Q: What does DFT-r2SCAN give for a neutral Li-on-Y antisite in Li2YScSe4 in P2/m (32-atom cell)?
A: The avg. 1NN radial relaxation around the defect (+ outward, − inward) is -0.028 Å and the largest displacement of a host atom is 0.179 Å.

Q: What does DFT-r2SCAN give for the La₂YNi(110) surface in P4mm (4.9 Å film) (remark: doubtful)?
A: The electronic density of states near the Fermi level (within about 0.2 eV) is 1.054 states/eV per atom.